Computed values

We ran r2SCAN+rVV10 on K2CePaSe4 [P2/m, monoclinic] and found that its Ce atomic magnetic moment μ(Ce) is 1.12 Bohr magnetons and its Pa atomic magnetic moment μ(Pa) is 1.38 Bohr magnetons. We ran r2SCAN+rVV10 on Ba3EuBr8 [I4/mmm, tetragonal] and found that its Eu atomic magnetic moment μ(Eu) is 6.94 Bohr magnetons. We ran r2SCAN on LaY6In [P4/mmm] and found that its La atomic magnetic moment μ(La) is -0.05 Bohr magnetons and its In atomic magnetic moment μ(In) is -0.04 Bohr magnetons. We ran r2SCAN+rVV10 on NpHBr5 [C2/c, monoclinic] and found that its Np atomic magnetic moment μ(Np) is 2.95 Bohr magnetons.